Relaxed structures from a DFT study of Si2H6 adsorbed on Co/Si-terminated CoSi(100) precovered with 1.9 (EtCp) per nm²

They can include metastable forms and reference structures, such as a clean host or a free molecule. Learned potentials proposed many of the starting structures, and made any amorphous part.

A slab (C21Co64H33Si66), relaxed in rev-vdW-DF2 with the first 64 atoms held:
184
Lattice="12.4992 0 0 0 12.4992 0 0 0 25" pbc="T T F"
Co 0 2.219 6
Co 6.25 2.219 6
Co 3.125 5.344 6
Co 9.374 5.344 6
Co 0 8.469 6
Co 6.25 8.469 6
Co 3.125 11.594 6
Co 9.374 11.594 6
Si 0.983 0 6.055
Si 7.232 0 6.055
Si 4.107 3.125 6.055
Si 10.357 3.125 6.055
Si 0.983 6.25 6.055
Si 7.232 6.25 6.055
Si 4.107 9.374 6.055
Si 10.357 9.374 6.055
Si 4.687 0.58 6.874
Si 10.937 0.58 6.874
Co 2.468 1.562 6.929
Co 8.718 1.562 6.929
Si 1.562 3.704 6.874
Si 7.812 3.704 6.874
Co 5.593 4.687 6.929
Co 11.842 4.687 6.929
Si 4.687 6.829 6.874
Si 10.937 6.829 6.874
Co 2.468 7.812 6.929
Co 8.718 7.812 6.929
Si 1.562 9.954 6.874
Si 7.812 9.954 6.874
Co 5.593 10.937 6.929
Co 11.842 10.937 6.929
Co 4.687 2.468 8.21
Co 10.937 2.468 8.21
Co 1.562 5.593 8.21
Co 7.812 5.593 8.21
Co 4.687 8.718 8.21
Co 10.937 8.718 8.21
Co 1.562 11.842 8.21
Co 7.812 11.842 8.21
Si 0.58 1.562 8.264
Si 6.829 1.562 8.264
Si 3.704 4.687 8.264
Si 9.954 4.687 8.264
Si 0.58 7.812 8.264
Si 6.829 7.812 8.264
Si 3.704 10.937 8.264
Si 9.954 10.937 8.264
Co 5.344 0 9.139
Co 11.594 0 9.139
Si 3.125 0.983 9.084
Si 9.374 0.983 9.084
Co 2.219 3.125 9.139
Co 8.469 3.125 9.139
Si 0 4.107 9.084
Si 6.25 4.107 9.084
Co 5.344 6.25 9.139
Co 11.594 6.25 9.139
Si 3.125 7.232 9.084
Si 9.374 7.232 9.084
Co 2.219 9.374 9.139
Co 8.469 9.374 9.139
Si 0 10.357 9.084
Si 6.25 10.357 9.084
Co 0.015 2.231 10.416
Co 6.269 2.228 10.42
Co 3.135 5.35 10.414
Co 9.4 5.351 10.426
Co 0.022 8.469 10.419
Co 6.269 8.472 10.412
Co 3.137 11.595 10.423
Co 9.386 11.588 10.417
Si 4.113 3.132 10.48
Si 10.367 3.134 10.495
Si 0.983 6.241 10.503
Si 7.242 6.255 10.486
Si 4.108 9.38 10.481
Si 10.361 9.382 10.48
Si 0.979 12.486 10.492
Si 7.231 12.483 10.491
Si 4.703 0.563 11.287
Si 10.938 0.57 11.288
Co 8.727 1.532 11.301
Co 2.463 1.552 11.323
Si 1.578 3.683 11.324
Si 7.833 3.689 11.3
Co 5.598 4.692 11.341
Si 4.708 6.814 11.295
Si 10.971 6.813 11.313
Co 2.469 7.806 11.331
Co 8.724 7.813 11.324
Si 1.57 9.92 11.348
Si 7.823 9.924 11.342
Co 5.593 10.897 11.329
Co 11.841 10.909 11.324
Co 11.864 4.67 11.381
Co 4.74 2.482 12.574
Co 10.987 2.481 12.589
Co 1.584 5.56 12.615
Co 7.87 5.596 12.596
Co 4.734 8.694 12.569
Co 10.988 8.734 12.573
Co 1.572 11.807 12.586
Co 7.82 11.808 12.59
Si 0.614 1.543 12.837
Si 6.86 1.527 12.84
Si 3.712 4.641 12.818
Si 9.994 4.656 12.84
Si 0.583 7.79 12.837
Si 6.843 7.784 12.839
Si 3.713 10.867 12.864
Si 9.96 10.896 12.878
Si 3.217 0.857 13.405
Si 9.451 0.914 13.434
Co 8.471 3.053 13.414
Si 6.365 4.026 13.45
Si 3.204 7.133 13.418
Si 9.488 7.162 13.413
Co 5.316 12.462 13.383
Co 11.564 12.483 13.374
Co 2.322 2.978 13.539
Co 5.36 6.123 13.546
Si 0.101 3.979 13.64
Co 11.577 6.199 13.557
Co 2.277 9.205 13.563
Co 8.523 9.209 13.557
Si 0.015 10.329 13.585
Si 6.268 10.303 13.58
H 1.936 2.462 14.908
H 5.742 6.695 14.912
H 5.569 0.163 15.411
H 11.906 0.254 15.406
C 7.599 9.036 15.432
C 1.346 9.074 15.445
C 12.259 5.595 15.478
C 6.465 10.018 15.547
Si 3.303 3.506 15.569
C 12.159 4.097 15.558
Si 4.466 5.604 15.598
H 8.093 5.674 15.635
H 0.708 6.106 15.637
C 2.561 9.779 15.648
C 8.801 9.762 15.647
C 0.226 10.069 15.559
C 10.974 6.134 15.722
H 1.203 8.022 15.687
H 7.457 7.979 15.663
H 3.509 9.298 15.884
H 9.762 9.305 15.879
H 4.332 2.49 15.985
H 7.94 3.194 16.006
C 10.768 3.851 15.961
H 3.377 6.604 15.966
H 10.792 7.168 16.022
H 5.527 9.681 16.003
H 11.783 9.751 16.021
C 2.227 11.148 16.008
C 8.446 11.124 16.016
C 0.867 11.315 16.021
C 7.085 11.272 16.017
H 10.358 2.853 16.113
H 0.434 3.578 16.138
C 10.074 5.026 16.071
H 6.96 0.902 16.235
H 2.954 11.935 16.21
H 9.163 11.921 16.22
C 6.303 0.017 16.262
C 0.108 0.073 16.274
H 0.792 0.938 16.285
C 8.646 5.199 16.473
H 2.427 3.622 16.803
C 7.957 3.895 16.863
H 5.302 5.563 16.855
H 6.916 4.068 17.165
H 8.592 5.924 17.308
C 11.768 0.044 17.557
H 4.848 11.6 17.617
H 11.084 11.682 17.57
C 5.502 12.484 17.569
H 4.877 0.884 17.667
H 11.169 0.961 17.657
H 8.482 3.397 17.693
H 6.186 12.441 18.429
H 12.422 12.465 18.438

A slab (C21Co64H33Si66), relaxed in rev-vdW-DF2 with the first 64 atoms held:
184
Lattice="12.4992 0 0 0 12.4992 0 0 0 25" pbc="T T F"
Co 0 2.219 6
Co 6.25 2.219 6
Co 3.125 5.344 6
Co 9.374 5.344 6
Co 0 8.469 6
Co 6.25 8.469 6
Co 3.125 11.594 6
Co 9.374 11.594 6
Si 0.983 0 6.055
Si 7.232 0 6.055
Si 4.107 3.125 6.055
Si 10.357 3.125 6.055
Si 0.983 6.25 6.055
Si 7.232 6.25 6.055
Si 4.107 9.374 6.055
Si 10.357 9.374 6.055
Si 4.687 0.58 6.874
Si 10.937 0.58 6.874
Co 2.468 1.562 6.929
Co 8.718 1.562 6.929
Si 1.562 3.704 6.874
Si 7.812 3.704 6.874
Co 5.593 4.687 6.929
Co 11.842 4.687 6.929
Si 4.687 6.829 6.874
Si 10.937 6.829 6.874
Co 2.468 7.812 6.929
Co 8.718 7.812 6.929
Si 1.562 9.954 6.874
Si 7.812 9.954 6.874
Co 5.593 10.937 6.929
Co 11.842 10.937 6.929
Co 4.687 2.468 8.21
Co 10.937 2.468 8.21
Co 1.562 5.593 8.21
Co 7.812 5.593 8.21
Co 4.687 8.718 8.21
Co 10.937 8.718 8.21
Co 1.562 11.842 8.21
Co 7.812 11.842 8.21
Si 0.58 1.562 8.264
Si 6.829 1.562 8.264
Si 3.704 4.687 8.264
Si 9.954 4.687 8.264
Si 0.58 7.812 8.264
Si 6.829 7.812 8.264
Si 3.704 10.937 8.264
Si 9.954 10.937 8.264
Co 5.344 0 9.139
Co 11.594 0 9.139
Si 3.125 0.983 9.084
Si 9.374 0.983 9.084
Co 2.219 3.125 9.139
Co 8.469 3.125 9.139
Si 0 4.107 9.084
Si 6.25 4.107 9.084
Co 5.344 6.25 9.139
Co 11.594 6.25 9.139
Si 3.125 7.232 9.084
Si 9.374 7.232 9.084
Co 2.219 9.374 9.139
Co 8.469 9.374 9.139
Si 0 10.357 9.084
Si 6.25 10.357 9.084
Co 0.014 2.231 10.416
Co 6.269 2.228 10.42
Co 3.135 5.35 10.414
Co 9.399 5.351 10.426
Co 0.021 8.469 10.419
Co 6.269 8.471 10.412
Co 3.137 11.595 10.423
Co 9.385 11.588 10.417
Si 4.113 3.132 10.48
Si 10.366 3.134 10.495
Si 0.983 6.241 10.503
Si 7.242 6.254 10.486
Si 4.108 9.379 10.481
Si 10.361 9.382 10.48
Si 0.979 12.486 10.492
Si 7.231 12.483 10.491
Si 4.703 0.563 11.287
Si 10.937 0.57 11.288
Co 8.727 1.532 11.301
Co 2.462 1.552 11.323
Si 1.577 3.683 11.324
Si 7.833 3.688 11.3
Co 5.598 4.692 11.341
Si 4.707 6.814 11.295
Si 10.971 6.813 11.313
Co 2.468 7.805 11.331
Co 8.723 7.813 11.324
Si 1.569 9.92 11.347
Si 7.823 9.923 11.342
Co 5.593 10.896 11.329
Co 11.841 10.909 11.324
Co 11.864 4.67 11.382
Co 4.74 2.481 12.574
Co 10.986 2.481 12.589
Co 1.583 5.559 12.616
Co 7.869 5.596 12.596
Co 4.733 8.693 12.568
Co 10.987 8.733 12.573
Co 1.571 11.807 12.586
Co 7.819 11.808 12.59
Si 0.613 1.543 12.837
Si 6.859 1.526 12.841
Si 3.712 4.641 12.818
Si 9.994 4.656 12.84
Si 0.582 7.789 12.837
Si 6.843 7.783 12.838
Si 3.712 10.867 12.863
Si 9.96 10.896 12.878
Si 3.216 0.856 13.404
Si 9.451 0.913 13.433
Co 8.471 3.052 13.414
Si 3.203 7.133 13.418
Si 9.487 7.162 13.413
Co 5.315 12.461 13.383
Co 11.563 12.482 13.374
Co 2.321 2.978 13.539
Si 6.365 4.026 13.451
Co 5.359 6.123 13.547
Si 0.101 3.978 13.641
Co 11.576 6.199 13.557
Co 2.276 9.205 13.563
Co 8.522 9.21 13.556
Si 0.014 10.328 13.584
Si 6.267 10.301 13.579
H 1.937 2.459 14.908
H 5.741 6.694 14.913
H 5.551 0.153 15.406
H 11.895 0.249 15.402
C 7.6 9.034 15.432
C 1.346 9.073 15.445
C 12.256 5.595 15.478
C 6.459 10.01 15.545
Si 3.304 3.505 15.568
C 12.16 4.097 15.559
Si 4.468 5.603 15.599
H 8.089 5.662 15.639
H 0.703 6.109 15.638
C 2.557 9.783 15.646
C 8.797 9.768 15.647
C 0.222 10.064 15.557
C 10.969 6.13 15.723
H 1.206 8.021 15.688
H 7.464 7.977 15.664
H 3.507 9.305 15.883
H 9.76 9.317 15.879
H 4.334 2.489 15.982
H 7.946 3.181 16.015
C 10.769 3.848 15.962
H 3.382 6.606 15.971
H 10.785 7.164 16.024
H 5.522 9.666 15.997
H 11.78 9.743 16.018
C 8.433 11.127 16.016
C 2.219 11.151 16.005
C 0.858 11.313 16.02
C 7.071 11.267 16.017
H 10.362 2.849 16.115
H 0.435 3.579 16.138
C 10.072 5.02 16.073
H 6.931 0.895 16.245
H 2.943 11.942 16.206
H 9.143 11.929 16.22
C 6.28 0.006 16.263
C 0.094 0.068 16.272
H 0.774 0.935 16.288
C 8.645 5.19 16.477
H 2.429 3.618 16.804
C 7.96 3.885 16.869
H 5.306 5.557 16.854
H 6.918 4.055 17.171
H 8.59 5.916 17.31
C 11.748 0.031 17.551
H 4.822 11.569 17.6
H 11.067 11.667 17.558
C 5.466 12.46 17.561
H 4.831 0.853 17.658
H 11.144 0.946 17.651
H 8.486 3.391 17.701
H 6.142 12.419 18.428
H 12.398 12.453 18.435

A slab (C21Co64H33Si66), relaxed in rev-vdW-DF2 with the first 64 atoms held:
184
Lattice="12.4992 0 0 0 12.4992 0 0 0 25" pbc="T T F"
Co 0 2.219 6
Co 6.25 2.219 6
Co 3.125 5.344 6
Co 9.374 5.344 6
Co 0 8.469 6
Co 6.25 8.469 6
Co 3.125 11.594 6
Co 9.374 11.594 6
Si 0.983 0 6.055
Si 7.232 0 6.055
Si 4.107 3.125 6.055
Si 10.357 3.125 6.055
Si 0.983 6.25 6.055
Si 7.232 6.25 6.055
Si 4.107 9.374 6.055
Si 10.357 9.374 6.055
Si 4.687 0.58 6.874
Si 10.937 0.58 6.874
Co 2.468 1.562 6.929
Co 8.718 1.562 6.929
Si 1.562 3.704 6.874
Si 7.812 3.704 6.874
Co 5.593 4.687 6.929
Co 11.842 4.687 6.929
Si 4.687 6.829 6.874
Si 10.937 6.829 6.874
Co 2.468 7.812 6.929
Co 8.718 7.812 6.929
Si 1.562 9.954 6.874
Si 7.812 9.954 6.874
Co 5.593 10.937 6.929
Co 11.842 10.937 6.929
Co 4.687 2.468 8.21
Co 10.937 2.468 8.21
Co 1.562 5.593 8.21
Co 7.812 5.593 8.21
Co 4.687 8.718 8.21
Co 10.937 8.718 8.21
Co 1.562 11.842 8.21
Co 7.812 11.842 8.21
Si 0.58 1.562 8.264
Si 6.829 1.562 8.264
Si 3.704 4.687 8.264
Si 9.954 4.687 8.264
Si 0.58 7.812 8.264
Si 6.829 7.812 8.264
Si 3.704 10.937 8.264
Si 9.954 10.937 8.264
Co 5.344 0 9.139
Co 11.594 0 9.139
Si 3.125 0.983 9.084
Si 9.374 0.983 9.084
Co 2.219 3.125 9.139
Co 8.469 3.125 9.139
Si 0 4.107 9.084
Si 6.25 4.107 9.084
Co 5.344 6.25 9.139
Co 11.594 6.25 9.139
Si 3.125 7.232 9.084
Si 9.374 7.232 9.084
Co 2.219 9.374 9.139
Co 8.469 9.374 9.139
Si 0 10.357 9.084
Si 6.25 10.357 9.084
Co 0.012 2.224 10.413
Co 6.275 2.227 10.427
Co 3.145 5.346 10.412
Co 9.396 5.346 10.418
Co 0.013 8.471 10.423
Co 6.258 8.463 10.418
Co 3.144 11.603 10.421
Co 9.387 11.607 10.416
Si 0.989 0.007 10.482
Si 7.239 0.01 10.497
Si 4.118 3.127 10.487
Si 10.358 3.116 10.5
Si 0.983 6.255 10.479
Si 7.236 6.26 10.478
Si 4.105 9.358 10.495
Si 10.353 9.362 10.492
Si 4.709 0.563 11.303
Si 10.951 0.557 11.323
Co 2.476 1.563 11.346
Si 1.584 3.685 11.294
Si 7.849 3.69 11.31
Co 5.601 4.686 11.322
Co 11.843 4.681 11.327
Si 4.698 6.798 11.343
Si 10.945 6.798 11.346
Co 2.468 7.771 11.328
Co 8.716 7.787 11.323
Si 1.578 9.938 11.287
Si 7.809 9.944 11.289
Co 5.6 10.905 11.303
Co 11.837 10.926 11.323
Co 8.739 1.545 11.383
Co 10.961 2.434 12.608
Co 4.748 2.473 12.598
Co 1.607 5.565 12.563
Co 7.865 5.617 12.569
Co 4.693 8.679 12.597
Co 10.947 8.682 12.586
Co 1.617 11.855 12.579
Co 7.858 11.854 12.589
Si 0.587 1.512 12.819
Si 3.718 4.656 12.833
Si 9.962 4.679 12.825
Si 3.737 10.901 12.85
Si 9.986 10.916 12.832
Si 6.874 1.539 12.854
Si 0.587 7.743 12.865
Si 6.833 7.772 12.887
Si 0.08 4.008 13.415
Si 6.376 4.04 13.409
Co 2.191 9.337 13.382
Co 8.438 9.359 13.374
Si 0.093 10.232 13.406
Si 6.325 10.289 13.44
Co 5.351 12.43 13.414
Si 3.25 0.901 13.466
Co 2.235 2.994 13.547
Co 8.478 3.09 13.542
Co 11.687 12.352 13.537
Si 9.461 0.847 13.635
Co 5.396 6.079 13.556
Co 11.653 6.08 13.564
Si 3.134 7.171 13.577
Si 9.388 7.21 13.585
H 2.611 3.558 14.916
H 11.29 11.836 14.903
C 9.247 2.471 15.433
C 4.45 5.853 15.405
C 10.706 5.943 15.442
H 2.537 9.55 15.35
H 8.823 9.651 15.392
C 3.298 6.813 15.53
Si 0.146 0.382 15.575
C 9.025 0.987 15.55
Si 1.309 2.48 15.584
H 5.102 2.833 15.65
H 10.239 2.905 15.551
H 4.319 4.793 15.621
C 9.595 6.948 15.556
C 8.019 3.125 15.692
H 10.551 4.891 15.676
C 5.634 6.595 15.661
C 11.926 6.635 15.654
H 0.192 3.473 15.9
H 0.368 6.143 15.895
H 6.599 6.148 15.898
C 7.624 0.871 15.989
H 7.932 4.176 15.976
H 2.357 6.445 15.957
H 8.648 6.638 16.015
C 11.604 8.006 16.021
C 10.246 8.187 16.027
H 1.149 11.851 16.017
H 9.761 0.42 16.134
C 7.044 2.106 16.098
C 5.25 7.935 16.073
C 3.884 8.052 16.067
H 4.581 10.784 16.109
H 12.34 8.783 16.233
H 7.134 12.416 16.181
H 4.714 0.505 16.336
H 5.952 8.729 16.323
C 3.058 9.26 16.323
C 9.495 9.45 16.277
H 10.189 10.306 16.318
C 5.659 2.44 16.531
H 11.756 0.529 16.795
C 3.818 10.467 16.839
H 2.099 2.485 16.868
H 2.213 9.006 16.989
H 3.142 11.314 17.011
C 4.893 1.263 17.114
H 5.701 3.28 17.25
H 3.915 1.575 17.503
H 7.927 8.56 17.518
C 8.616 9.417 17.532
H 8.019 10.337 17.618
H 4.329 10.234 17.787
H 5.455 0.785 17.932
H 9.24 9.329 18.434

A slab (C21Co64H33Si66), relaxed in rev-vdW-DF2 with the first 64 atoms held:
184
Lattice="12.4992 0 0 0 12.4992 0 0 0 25" pbc="T T F"
Co 0 2.219 6
Co 6.25 2.219 6
Co 3.125 5.344 6
Co 9.374 5.344 6
Co 0 8.469 6
Co 6.25 8.469 6
Co 3.125 11.594 6
Co 9.374 11.594 6
Si 0.983 0 6.055
Si 7.232 0 6.055
Si 4.107 3.125 6.055
Si 10.357 3.125 6.055
Si 0.983 6.25 6.055
Si 7.232 6.25 6.055
Si 4.107 9.374 6.055
Si 10.357 9.374 6.055
Si 4.687 0.58 6.874
Si 10.937 0.58 6.874
Co 2.468 1.562 6.929
Co 8.718 1.562 6.929
Si 1.562 3.704 6.874
Si 7.812 3.704 6.874
Co 5.593 4.687 6.929
Co 11.842 4.687 6.929
Si 4.687 6.829 6.874
Si 10.937 6.829 6.874
Co 2.468 7.812 6.929
Co 8.718 7.812 6.929
Si 1.562 9.954 6.874
Si 7.812 9.954 6.874
Co 5.593 10.937 6.929
Co 11.842 10.937 6.929
Co 4.687 2.468 8.21
Co 10.937 2.468 8.21
Co 1.562 5.593 8.21
Co 7.812 5.593 8.21
Co 4.687 8.718 8.21
Co 10.937 8.718 8.21
Co 1.562 11.842 8.21
Co 7.812 11.842 8.21
Si 0.58 1.562 8.264
Si 6.829 1.562 8.264
Si 3.704 4.687 8.264
Si 9.954 4.687 8.264
Si 0.58 7.812 8.264
Si 6.829 7.812 8.264
Si 3.704 10.937 8.264
Si 9.954 10.937 8.264
Co 5.344 0 9.139
Co 11.594 0 9.139
Si 3.125 0.983 9.084
Si 9.374 0.983 9.084
Co 2.219 3.125 9.139
Co 8.469 3.125 9.139
Si 0 4.107 9.084
Si 6.25 4.107 9.084
Co 5.344 6.25 9.139
Co 11.594 6.25 9.139
Si 3.125 7.232 9.084
Si 9.374 7.232 9.084
Co 2.219 9.374 9.139
Co 8.469 9.374 9.139
Si 0 10.357 9.084
Si 6.25 10.357 9.084
Co 0.012 2.213 10.419
Co 6.259 2.211 10.418
Co 3.139 5.342 10.417
Co 9.389 5.357 10.423
Co 0.01 8.481 10.423
Co 6.269 8.485 10.427
Co 3.146 11.598 10.42
Co 9.402 11.595 10.422
Si 0.982 0.001 10.492
Si 7.24 0.004 10.484
Si 4.104 3.108 10.49
Si 10.353 3.109 10.484
Si 0.986 6.252 10.483
Si 7.233 6.259 10.485
Si 4.115 9.38 10.496
Si 10.358 9.374 10.507
Si 10.949 0.546 11.349
Si 4.703 0.555 11.345
Co 2.469 1.529 11.326
Co 8.717 1.537 11.323
Si 1.57 3.696 11.284
Si 7.808 3.696 11.287
Co 5.596 4.659 11.292
Co 11.851 4.654 11.298
Si 4.696 6.824 11.297
Si 10.957 6.812 11.302
Co 2.491 7.782 11.3
Si 1.578 9.936 11.296
Si 7.853 9.94 11.331
Co 5.61 10.94 11.34
Co 8.727 7.798 11.371
Co 11.853 10.923 11.36
Co 4.695 2.445 12.591
Co 10.946 2.446 12.578
Co 1.621 5.624 12.588
Co 7.839 5.61 12.575
Co 4.749 8.741 12.618
Co 10.96 8.684 12.616
Co 1.625 11.84 12.589
Co 7.881 11.866 12.583
Si 3.739 4.665 12.831
Si 9.973 4.67 12.818
Si 0.609 7.787 12.848
Si 6.865 7.792 12.82
Si 3.739 10.934 12.836
Si 0.587 1.523 12.854
Si 6.835 1.532 12.868
Si 9.976 10.902 12.866
Co 2.193 3.11 13.372
Co 8.432 3.114 13.375
Si 0.089 4.023 13.419
Si 6.318 4.053 13.434
Co 11.653 6.137 13.396
Co 5.34 6.194 13.394
Co 2.232 9.306 13.393
Si 6.376 10.309 13.443
Si 3.233 7.187 13.456
Si 0.123 10.261 13.47
Si 3.144 0.95 13.577
Si 9.4 0.966 13.573
Si 9.485 7.085 13.561
Co 8.465 9.308 13.57
Co 5.405 12.365 13.568
Co 11.658 12.359 13.55
H 2.479 3.321 15.32
H 11.725 6.277 15.281
H 8.689 3.369 15.406
C 8.129 8.27 15.413
C 4.457 12.176 15.432
C 10.742 12.269 15.438
C 3.302 0.63 15.542
C 9.049 7.094 15.503
H 7.05 8.164 15.517
C 11.94 0.497 15.643
C 9.604 0.738 15.551
H 4.335 11.115 15.643
H 10.614 11.215 15.642
C 5.638 0.425 15.675
H 8.647 6.114 15.785
C 8.868 9.415 15.8
H 0.403 0.039 15.864
H 6.605 12.483 15.913
H 2.361 0.265 15.968
H 8.663 0.402 16.003
C 11.58 1.858 16.004
C 10.216 1.996 16.008
H 4.505 4.657 15.989
C 5.247 1.773 16.062
C 3.88 1.884 16.054
C 10.279 7.603 16.124
H 0.545 8.27 16.112
H 8.428 10.379 16.054
H 12.293 2.659 16.209
H 10.075 4.118 16.226
C 10.178 8.968 16.24
H 5.947 2.576 16.293
C 3.034 3.086 16.286
C 9.421 3.232 16.255
C 11.489 6.76 16.298
H 5.318 9.375 16.327
H 10.979 9.613 16.6
C 3.762 4.34 16.739
C 0.244 7.46 16.795
H 3.058 5.174 16.882
H 11.26 5.873 16.917
H 1.084 6.752 16.859
H 3.421 7.998 16.935
H 2.213 2.833 16.983
H 6.457 5.95 16.97
Si 4.707 8.574 17.432
H 7.962 2.313 17.601
C 8.616 3.196 17.559
H 7.986 4.093 17.658
H 4.288 4.165 17.69
H 0.084 7.892 17.795
Si 6.203 6.894 18.099
H 9.293 3.153 18.426
H 7.504 7.496 18.519
H 4.415 9.494 18.574
H 5.638 6.117 19.245

A slab (C21Co64H33Si66), relaxed in rev-vdW-DF2 with the first 64 atoms held:
184
Lattice="12.4992 0 0 0 12.4992 0 0 0 30" pbc="T T F"
Co 0 2.219 6
Co 6.25 2.219 6
Co 3.125 5.344 6
Co 9.374 5.344 6
Co 0 8.469 6
Co 6.25 8.469 6
Co 3.125 11.594 6
Co 9.374 11.594 6
Si 0.983 0 6.055
Si 7.232 0 6.055
Si 4.107 3.125 6.055
Si 10.357 3.125 6.055
Si 0.983 6.25 6.055
Si 7.232 6.25 6.055
Si 4.107 9.374 6.055
Si 10.357 9.374 6.055
Si 4.687 0.58 6.874
Si 10.937 0.58 6.874
Co 2.468 1.562 6.929
Co 8.718 1.562 6.929
Si 1.562 3.704 6.874
Si 7.812 3.704 6.874
Co 5.593 4.687 6.929
Co 11.842 4.687 6.929
Si 4.687 6.829 6.874
Si 10.937 6.829 6.874
Co 2.468 7.812 6.929
Co 8.718 7.812 6.929
Si 1.562 9.954 6.874
Si 7.812 9.954 6.874
Co 5.593 10.937 6.929
Co 11.842 10.937 6.929
Co 4.687 2.468 8.21
Co 10.937 2.468 8.21
Co 1.562 5.593 8.21
Co 7.812 5.593 8.21
Co 4.687 8.718 8.21
Co 10.937 8.718 8.21
Co 1.562 11.842 8.21
Co 7.812 11.842 8.21
Si 0.58 1.562 8.264
Si 6.829 1.562 8.264
Si 3.704 4.687 8.264
Si 9.954 4.687 8.264
Si 0.58 7.812 8.264
Si 6.829 7.812 8.264
Si 3.704 10.937 8.264
Si 9.954 10.937 8.264
Co 5.344 0 9.139
Co 11.594 0 9.139
Si 3.125 0.983 9.084
Si 9.374 0.983 9.084
Co 2.219 3.125 9.139
Co 8.469 3.125 9.139
Si 0 4.107 9.084
Si 6.25 4.107 9.084
Co 5.344 6.25 9.139
Co 11.594 6.25 9.139
Si 3.125 7.232 9.084
Si 9.374 7.232 9.084
Co 2.219 9.374 9.139
Co 8.469 9.374 9.139
Si 0 10.357 9.084
Si 6.25 10.357 9.084
Co 0.018 2.235 10.427
Co 6.258 2.232 10.423
Co 3.153 5.346 10.423
Co 9.395 5.348 10.42
Co 0.01 8.461 10.417
Co 6.262 8.463 10.419
Co 3.139 11.606 10.423
Co 9.388 11.591 10.417
Si 0.984 0.011 10.484
Si 7.234 0.003 10.483
Si 4.108 3.125 10.508
Si 10.364 3.13 10.496
Si 0.991 6.254 10.483
Si 7.232 6.251 10.493
Si 4.104 9.359 10.483
Si 10.354 9.356 10.489
Si 4.705 0.562 11.304
Si 10.944 0.574 11.295
Co 8.739 1.533 11.298
Si 1.604 3.69 11.33
Si 7.827 3.688 11.297
Co 11.859 4.69 11.338
Si 4.699 6.796 11.349
Si 10.952 6.804 11.345
Co 2.468 7.786 11.323
Co 8.72 7.779 11.327
Si 1.559 9.945 11.287
Si 7.82 9.945 11.285
Co 5.601 10.904 11.299
Co 11.845 10.908 11.29
Co 2.477 1.549 11.371
Co 5.604 4.675 11.362
Co 4.706 2.433 12.62
Co 10.996 2.49 12.62
Co 1.631 5.614 12.582
Co 7.877 5.593 12.593
Co 4.697 8.696 12.577
Co 10.946 8.694 12.59
Co 1.588 11.86 12.575
Co 7.868 11.874 12.588
Si 0.616 1.54 12.823
Si 6.855 1.537 12.848
Si 9.988 4.685 12.837
Si 3.721 10.92 12.817
Si 9.987 10.914 12.824
Si 3.727 4.652 12.866
Si 0.586 7.779 12.868
Si 6.839 7.773 12.858
Co 8.479 3.057 13.393
Si 0.125 4.052 13.435
Co 2.182 9.363 13.375
Co 8.445 9.36 13.375
Si 0.068 10.3 13.428
Si 6.341 10.273 13.421
Co 5.398 12.386 13.4
Co 11.587 12.442 13.391
Si 9.479 0.936 13.453
Si 6.373 4.013 13.471
Si 3.225 0.834 13.57
Co 2.213 3.056 13.572
Co 5.408 6.112 13.553
Co 11.661 6.108 13.566
Si 3.151 7.215 13.573
Si 9.399 7.202 13.586
H 5.45 0.022 15.277
H 8.845 9.611 15.324
C 1.859 2.039 15.433
C 10.722 5.907 15.435
C 4.498 6.027 15.443
H 2.418 9.599 15.398
C 2.772 0.854 15.519
H 0.781 1.945 15.566
C 5.694 6.759 15.641
C 9.586 6.885 15.553
C 3.358 6.993 15.554
H 10.583 4.847 15.651
H 4.373 4.974 15.654
C 11.92 6.634 15.664
C 2.62 3.178 15.796
H 2.363 12.376 15.803
H 0.38 6.175 15.899
H 6.659 6.306 15.86
H 2.195 4.15 16.045
H 8.644 6.541 15.996
H 2.417 6.659 16.008
C 5.331 8.121 15.998
C 3.966 8.255 16.005
H 10.912 10.884 16.004
C 4.013 1.354 16.126
H 6.776 2.014 16.104
C 11.559 7.989 16.055
C 10.195 8.129 16.058
C 3.929 2.721 16.226
H 6.043 8.924 16.196
C 3.169 9.493 16.236
H 3.815 10.382 16.168
C 5.22 0.506 16.295
H 12.278 8.777 16.279
C 9.388 9.357 16.292
H 4.743 3.361 16.566
C 10.156 10.588 16.75
H 7.318 0.492 16.841
C 6.48 1.201 16.786
H 9.479 11.444 16.89
H 4.991 12.119 16.914
H 8.558 9.131 16.988
H 1.746 8.604 17.643
C 2.388 9.493 17.556
H 1.748 10.386 17.639
H 10.671 10.398 17.704
H 6.327 1.63 17.788
H 3.082 9.49 18.411
H 0.064 9 20.106
H 3.138 10.588 21.294
Si 0.437 8.921 21.551
H 1.09 7.602 21.801
H 1.239 11.99 21.845
Si 1.89 10.672 22.11
H 11.689 8.997 22.369
H 2.261 10.606 23.554
